DFT results

With HSE06, we obtain for SiGeO4 (P63mc) (remark: doubtful: it includes the strain energy of another functional's geometry) an alloy formation enthalpy from the P63/mmc parent compounds SiO2 and GeO2 of 5.289 meV per atom.